DFT results

At the r²SCAN+rVV10 level, triclinic C9H17NO3 (P-1) shows a shortest H–O bond length of 0.98 Å, a shortest H–N bond length of 1.03 Å, a shortest C–H bond length of 1.09 Å and a shortest C–O bond length of 1.26 Å. According to DFT (r2SCAN), ScRh2Al (P4/mmm) has a shortest Rh–Al bond length of 2.68 Å and a shortest Sc–Rh bond length of 2.68 Å. At the r²SCAN+rVV10 level, Ta2WSe2S4 (P3m1) shows a shortest Ta–S bond length of 2.47 Å and a shortest W–Se bond length of 2.53 Å. At the DFT (r2SCAN) level, cubic Co3Mn (Fm-3m) shows a closest Co–Co contact distance of 2.46 Å and a shortest Mn–Co bond length of 2.46 Å.